Simulation summary

monoclinic HfO2 (P21/c), Ir on Hf's site, with the pure elements as reservoirs
functional: r²SCAN with HSE06 band edges
remark: not checked against measurements
formation energy with Fermi level in mid gap: 10.29 eV
most stable charge with Fermi level in mid gap: -1 e

glassy Hf2Si2O5N2, reaction Si-N + NH3 → Si-NH2 + H-N of one molecule with one Si-N bond, at one 1.78 Å bond picked for a low transition state and for a low product, with the attacked Si bonded to 3 O and 1 N, and the leaving N to 3 Si at angles of 116° and 120° to the bond
functional: r²SCAN on r²SCAN+rVV10 geometries
remark: barely checked against measurements; a learned potential made the glass; probably about 0.2 eV too low, to judge by coupled cluster on molecules; the search is unsure in glasses with a metal
transition-state energy (relative to the free gas and the empty glass): 0.40 eV
activation barrier (from the molecule's lowest state beside the bond): 0.25 eV